NaCl-type gallium telluride, nitrogen atom occupying a tellurium lattice site, substituted fraction x = 1/16
functional: LDA
average DOS within approximately ±0.4 eV of the Fermi level: 0.387 states/eV per atom

VTaMo$_{2}$O$_{10}$ (P4mm), niobium atom occupying a molybdenum lattice site, substituted fraction x = 1/4
functional: r²SCAN
average DOS within approximately ±0.4 eV of the Fermi level: 0.201 states/eV per atom
spin polarization near E$_{F}$: 3.39 %
total magnetic moment per cell: 2.065 μB
largest atomic spin magnetic moment: 0.735 μB

Zr$_{3}$PtN (Cmcm), neutral zirconium monovacancy (15-fold site), supercell of 30 atoms
functional: r²SCAN
average DOS within approximately ±0.4 eV of the Fermi level: 0.596 states/eV per atom

TiNb$_{5}$Co$_{4}$Ni$_{2}$ (Imm2)
functional: r²SCAN
average DOS within approximately ±0.4 eV of the Fermi level: 0.943 states/eV per atom

rock-salt zirconium nitride (Fm$\bar{3}$m)
functional: GGA-PBEsol
average DOS within approximately ±0.4 eV of the Fermi level: 0.309 states/eV per atom

NbIr (Pmma), gold atom occupying a niobium lattice site (site 2 of 2), substituted fraction x = 1/12
functional: vdW-DF3-opt2
average DOS within approximately ±0.4 eV of the Fermi level: 0.772 states/eV per atom

Ni$_{2}$AuIn (P4/mmm), copper atom occupying a gold lattice site, substituted fraction x = 1/8
functional: WC
remark: doubtful: the average over energy may be far from the value at the Fermi level itself, and can even change the other way
average DOS within approximately ±0.4 eV of the Fermi level: 0.576 states/eV per atom

NbV$_{2}$Ga$_{2}$ (P4/mbm)
functional: r²SCAN
average DOS within approximately ±0.4 eV of the Fermi level: 0.552 states/eV per atom

Ba$_{2}$AgZn$_{3}$ (Fmmm), neutral barium monovacancy (next to 2 Ag and 10 Zn), supercell of 24 atoms
functional: HSE
average DOS within approximately ±0.4 eV of the Fermi level: 0.601 states/eV per atom

ZrNbSn$_{2}$Te$_{4}$Se$_{4}$ (Pm)
functional: LDA
average DOS within approximately ±0.4 eV of the Fermi level: 0.417 states/eV per atom

Yb$_{4}$Ni$_{8}$Sn$_{3}$Pb (P4/mmm)
functional: AM05
remark: doubtful
average DOS within approximately ±0.4 eV of the Fermi level: 0.634 states/eV per atom

YScCu (I4mm), neutral yttrium-on-copper antisite defect, supercell of 27 atoms
functional: HSE
average DOS within approximately ±0.4 eV of the Fermi level: 0.761 states/eV per atom

Pd3NiSi4 (Pm), neutral Ni vacancy, 32-atom cell
functional: GGA-PBEsol
average DOS within approximately ±0.4 eV of the Fermi level: 0.283 states/eV per atom

Ba$_{2}$Ir$_{2}$SnSi (P4mm), antimony atom occupying a tin lattice site, substituted fraction x = 1/4
functional: HSE
average DOS within approximately ±0.4 eV of the Fermi level: 0.480 states/eV per atom

NbW$_{3}$S$_{6}$Te$_{2}$ (P3m1)
functional: HSE06+D3(BJ)
average DOS within approximately ±0.4 eV of the Fermi level: 0.211 states/eV per atom

TiNbMoAl (P4mm), silicon atom occupying an aluminum lattice site, substituted fraction x = 1/8
functional: GGA-PBEsol
average DOS within approximately ±0.4 eV of the Fermi level: 0.566 states/eV per atom

ZrSi2 (P21/m)
functional: HISS
average DOS within approximately ±0.4 eV of the Fermi level: 0.223 states/eV per atom

In$_{3}$Te$_{2}$S$_{2}$ (P$\bar{1}$)
functional: GGA-PBEsol
average DOS within approximately ±0.4 eV of the Fermi level: 0.258 states/eV per atom

Ca2Ni2Zn (Immm), neutral Ni vacancy, 40-atom cell
functional: rev-vdW-DF2
average DOS within approximately ±0.4 eV of the Fermi level: 0.557 states/eV per atom

Ge$_{7}$Si$_{3}$C$_{4}$ (Cm), neutral germanium monovacancy (site 5 of 7), supercell of 42 atoms
functional: LDA
average DOS within approximately ±0.4 eV of the Fermi level: 0.175 states/eV per atom

fluorite-type nickel disilicide
functional: vdW-DF-C09
average DOS within approximately ±0.4 eV of the Fermi level: 0.317 states/eV per atom

MgYAl$_{4}$ (P$\bar{3}$m1)
functional: AM05
average DOS within approximately ±0.4 eV of the Fermi level: 0.465 states/eV per atom

monteponite (cadmium oxide)
functional: optB88-vdW
average DOS within approximately ±0.4 eV of the Fermi level: 0.307 states/eV per atom

Mo3Ag (Cmmm), neutral Ag-on-Mo antisite (8-fold site), 36-atom cell
functional: r²SCAN
average DOS within approximately ±0.4 eV of the Fermi level: 0.665 states/eV per atom

Sc2Ir3Ga (P-3m1), Sn substituting for Ga, 1 in 6
functional: HSE
average DOS within approximately ±0.4 eV of the Fermi level: 0.263 states/eV per atom

Ru$_{4}$Rh$_{3}$Ni (P$\bar{6}$m2), iron atom occupying a rhodium lattice site (next to 6 Rh and 6 Ru), 16.7% Fe doping
functional: r²SCAN
average DOS within approximately ±0.4 eV of the Fermi level: 1.168 states/eV per atom

Sc5TeSe5 (P-1), neutral Sc-on-Se antisite (site 1 of 3), 33-atom cell
functional: r²SCAN
average DOS within approximately ±0.4 eV of the Fermi level: 0.574 states/eV per atom

Ta$_{7}$Mo (C2/m), hafnium atom occupying a tantalum lattice site (next to 8 Ta), substituted fraction x = 1/28
functional: rMS-RPBEl
average DOS within approximately ±0.4 eV of the Fermi level: 1.188 states/eV per atom

Sr$_{2}$Pt$_{3}$AgSn$_{4}$ (P$\bar{4}$m2), nickel atom occupying a platinum lattice site (4-fold site), substituted fraction x = 1/12
functional: r²SCAN
average DOS within approximately ±0.4 eV of the Fermi level: 0.442 states/eV per atom

Cr$_{3}$Ir (Pm$\bar{3}$n), cobalt atom occupying an iridium lattice site, 25% Co doping
functional: HSE
average DOS within approximately ±0.4 eV of the Fermi level: 0.813 states/eV per atom

Ca$_{2}$Au$_{3}$InAl$_{4}$ (P$\bar{4}$m2), neutral indium-on-gold antisite defect (5-fold site), supercell of 30 atoms
functional: r²SCAN
average DOS within approximately ±0.4 eV of the Fermi level: 0.381 states/eV per atom

Sr2MgAu4Ge3 (P-4m2), neutral Au vacancy (site 3 of 3), 30-atom cell
functional: LDA
average DOS within approximately ±0.4 eV of the Fermi level: 0.423 states/eV per atom